With PBEsol on r²SCAN+rVV10 geometries, we obtain for an unsupported (101) slab of rutile TiO2 (space group P42/mnm) containing 4 cation layers (nothing adsorbed on either face) (remark: not checked against measurements) a surface energy per unit area (mean of both faces) of 1.1 J/m² and a size of the vacuum-level shift from one face to the other of 0.00 eV. Calculations on the (010) surface of ZrSi2 (Cmcm) (outer planes as cut: Si/Zr/Si2/Zr at depths of 0.0/0.8/2.9/5.0 Å, axes: 3.7 × 14.8 × 3.7 Å) with r²SCAN+rVV10//rev-vdW-DF2 (remark: not checked against measurements) yield a surface energy per unit area of 2.0 J/m². With r²SCAN on r²SCAN+rVV10 geometries, we obtain for an m-HfO2 (010) slab in vacuum (P21/c, 6 cation layers) (biaxially strained by -3%, no adsorbates) (remark: not checked against measurements) a surface energy per unit area (mean of both faces, relative to the equally strained crystal) of 1.6 J/m², an E − E_bulk(monoclinic P21/c, unstrained) of 476.7 meV per cation, a total energy of the uncleaved crystal at matching strain relative to that of undeformed monoclinic bulk (space group P21/c) of 70.5 meV per cation and a size of the vacuum-level shift from one face to the other of 0.00 eV. With r²SCAN+rVV10, we obtain for a substrate-free ZrO2 film with a thickness of 5 cation layers, cut parallel to the (110) plane of the polar Pca21 crystal (polar c axis, bare surfaces) (remark: not checked against measurements) a surface energy per unit area (mean of both faces) of 2.0 J/m², a total energy relative to the bulk m-phase (P21/c) of 951.3 meV per cation, a bulk energy difference ΔE, parent phase minus monoclinic (P21/c) phase of 34.8 meV per cation and a size of the vacuum-level shift from one face to the other of 0.13 eV. Calculations on a substrate-free Hf0.5Zr0.5O2 film with a thickness of 6 cation layers, cut parallel to the (001) plane of the polar Pca21 crystal (polarization along c, Hf and Zr on alternating planes, (1×2) surface cell of 53 Å² with 2 OH⁻ bound to the positive side and 2 H⁺ to the negative side) with one-shot HSE06 on r²SCAN+rVV10 orbitals and geometries (remark: not checked against measurements) yield a surface energy per unit area (mean of both faces, relative to the crystal and free H2O at 0 K) of 1.1 J/m², a relative energy ΔE taking the bulk m-phase (P21/c) and isolated H2O at 0 K as zero of 375.6 meV per cation and a bulk energy difference ΔE, parent phase minus monoclinic (P21/c) phase of 66.7 meV per cation. Calculations on the (1 0 0) facet of NiAl (nickel monoaluminide) (Pm-3m) (outer planes as cut: Ni/Al/Ni/Al at depths of 0.0/1.4/2.9/4.3 Å) with optB88-vdW//rev-vdW-DF2 (remark: not checked against measurements) yield a surface energy per unit area (at mid-range chemical potentials) of 2.6 J/m². Calculations on an unsupported (001) slab of rutile SnO2 (space group P42/mnm) containing 16 cation layers (nothing adsorbed on either face) with PBEsol on r²SCAN+rVV10 geometries (remark: not checked against measurements) yield a surface energy per unit area (mean of both faces) of 2.0 J/m², an energy relative to bulk rutile (P42/mnm) of 348.8 meV per cation and a size of the vacuum-level shift from one face to the other of 0.00 eV. With rev-vdW-DF2, we obtain for the (0001) facet of VSi2 (vanadium disilicide) (P6222) (remark: not checked against measurements) a surface energy per unit area of 2.4 J/m². With rev-vdW-DF2, we obtain for the (1 0 1) facet of Ni2Si (dinickel silicide) (Pnma) (outer planes as cut: Ni/Si/Si/Ni at depths of 0.0/0.3/1.1/1.3 Å, axes: 5.0 × 3.7 × 7.0 Å) (remark: not checked against measurements) a surface energy per unit area (at mid-range chemical potentials) of 2.3 J/m², a surface energy per unit area (Si-poor limit) of 2.4 J/m² and a surface energy per unit area (Si-rich limit) of 2.2 J/m². With r²SCAN+rVV10 on rescaled PBEsol geometries, we obtain for the (6 5 -1) surface of RuAl (Pm-3m) (unreconstructed, vicinal to (110)) (remark: not checked against measurements; run without spin, though a magnetic state lies lower) a surface energy per unit area of 2.9 J/m². Calculations on the (2 0 1) facet of CoSi (cobalt monosilicide) (P213) (outer planes as cut: Co/Co/Si/Si at depths of 0.0/0.2/0.3/0.6 Å) with optB88-vdW//rev-vdW-DF2 (remark: not checked against measurements) yield a surface energy per unit area of 2.6 J/m². Calculations on a theta-Al2O3 (100) slab model (space group C2/m, 6 cation layers, no substrate) (indexed on a 11.8 × 2.9 × 5.6 Å cell, 2×1 cell, with 2 × (O replaced by 2 F) on each face per 33 Å² cell) with PBEsol on r²SCAN+rVV10 geometries (remark: not checked against measurements) yield a surface energy per unit area (mean of both faces, relative to the crystal and free HF and H2O at 0 K) of 0.1 J/m², an energy relative to the bulk α (corundum, R-3c) phase and free HF and H2O at 0 K of 115.7 meV per cation, an energy of the crystal that it was cut from relative to the bulk α (corundum, R-3c) phase of 94.7 meV per cation, a reaction energy relative to the bare film per O replaced by 2 F, consuming HF and releasing H2O (negative if favorable) of -0.616 eV and a size of the vacuum-level shift from one face to the other of 0.00 eV. Calculations on the 5-cation-layer free-standing (110) slab of NaCl-type GaN (Fm-3m) (nothing adsorbed on either face) with r²SCAN+rVV10 (remark: not checked against measurements; unsure, as the film's gap is nearly or fully closed in r2SCAN+rVV10; it may have no barrier to the lower form; only metastable) yield a surface energy per unit area (mean of both faces) of 2.5 J/m², an excess energy over wurtzite bulk (P63mc) of 1642.3 meV per cation, a relative energy (vs. this slab's lowest-energy structure found) of 283 meV per cation and a size of the vacuum-level shift from one face to the other of 0.01 eV. With optB88-vdW//rev-vdW-DF2, we obtain for the (10-11) facet of Pd2Si (palladium silicide) (P-62m) (outer planes as cut: PdSi/Si/Pd/Pd at depths of 0.0/0.5/0.7/1.2 Å) (remark: not checked against measurements) a surface energy per unit area (at mid-range chemical potentials) of 1.6 J/m². Calculations on the (0 1 0) facet of IrSi (iridium monosilicide) (Pnma) (axes: 5.6 × 3.3 × 6.3 Å) with optB88-vdW//rev-vdW-DF2 (remark: not checked against measurements) yield a surface energy per unit area of 2.0 J/m². Calculations on the (11-20) facet of NbSi2 (niobium disilicide) (P6422) (outer planes as cut: Si2/Nb2Si2/NbSi2/Si2 at depths of 0.0/0.1/1.3/2.4 Å) with RPBE//rev-vdW-DF2 (remark: not checked against measurements) yield a surface energy per unit area of 1.8 J/m². With optB88-vdW//rev-vdW-DF2, we obtain for the (01-12) surface of Ni2Al3 (P-3m1) (axes: 4.0 × 4.0 × 4.9 Å) (remark: not checked against measurements) a surface energy per unit area of 1.9 J/m². Calculations on the (1 0 0) facet of RhAl (rhodium aluminide) (Pm-3m) (outer planes as cut: Rh/Al/Rh/Al at depths of 0.0/1.5/3.0/4.5 Å) with r²SCAN+rVV10//rev-vdW-DF2 (remark: not checked against measurements) yield a surface energy per unit area (at mid-range chemical potentials) of 3.4 J/m². Calculations on a free-standing (10-11) film of 4 cation layers cut from hexagonal (P-3m1) La2O3 (hkl relative to a 3.9 Å × 3.9 Å × 6.1 Å cell, unpassivated) with HSE06 on r²SCAN+rVV10 geometries (remark: not checked against measurements) yield a surface energy per unit area (mean of both faces) of 1.2 J/m², an energy relative to the bulk hexagonal (P-3m1) phase of 516.4 meV per cation and a size of the vacuum-level shift from one face to the other of 0.01 eV. With PBEsol on r²SCAN+rVV10 geometries, we obtain for a freestanding Ga2O3 membrane with (-201) faces and 6 cation layers, taken from the β polymorph (C2/m) (Miller indices referred to a 12.2 × 3.0 × 5.8 Å cell, 2×1 surface cell, 1 NH3 adsorbed per 45 Å² cell on each surface) (remark: not checked against measurements) a surface energy per unit area (mean of both faces, relative to the crystal and free NH3 at 0 K) of 0.5 J/m², an energy relative to the bulk β (C2/m) phase and free NH3 at 0 K of 122.2 meV per cation and an adsorption energy per NH3 relative to the bare film (negative if favorable) of -1.093 eV. Calculations on the 2-cation-layer CeO2(100) slab (fluorite, Fm-3m) in vacuum (nothing adsorbed on either face) with r²SCAN on r²SCAN+rVV10 geometries (remark: not checked against measurements; it may have no barrier to the lower form; only metastable) yield a surface energy per unit area (mean of both faces) of 1.8 J/m², an energy relative to the bulk cubic (fluorite, Fm-3m) phase of 1616.1 meV per cation and a size of the vacuum-level shift from one face to the other of 0.04 eV. Calculations on free-standing wz-ZnO(0001) (bulk space group P6_3mc, thickness of 2 cation layers) (2 by 2 cell, the positive face taking up 2 F⁻ and the negative face the same number of H⁺ for every 36 Å²) with HSE06 on r²SCAN+rVV10 geometries (remark: not checked against measurements) yield a surface energy per unit area (mean of both faces, relative to the crystal and free HF at 0 K) of 0.2 J/m² and an excess energy over bulk wurtzite (space group P63mc) and isolated HF at 0 K of 138.1 meV per cation. With rev-vdW-DF2, we obtain for the (110) surface of Mo5Si3 (I4/mcm) (outer planes as cut: Si2/Mo2/Si/Mo2 at depths of 0.0/1.0/1.1/2.1 Å, axes: 9.7 × 9.7 × 4.9 Å) (remark: not checked against measurements) a surface energy per unit area (at mid-range chemical potentials) of 2.2 J/m², a surface energy per unit area (Si-poor limit) of 2.3 J/m² and a surface energy per unit area (Si-rich limit) of 2.2 J/m². With one-shot HSE06 on r²SCAN+rVV10 orbitals and geometries, we obtain for a free-standing (110) film of 10 cation layers cut from rock salt (Fm-3m) MgO (2×2 cell, with 2 HCl taken up on each face per 50 Å² cell) (remark: not checked against measurements) a surface energy per unit area (mean of both faces, relative to the crystal and free HCl at 0 K) of 0.5 J/m², an energy relative to the bulk rock salt (Fm-3m) phase and free HCl at 0 K of 81.3 meV per cation and an adsorption energy per HCl relative to the bare film (negative if favorable) of -2.916 eV. With rev-vdW-DF2, we obtain for the (1 0 3) facet of WSi2 (tungsten disilicide) (I4/mmm) (axes: 3.2 × 3.2 × 7.9 Å) (remark: not checked against measurements) a surface energy per unit area of 2.6 J/m².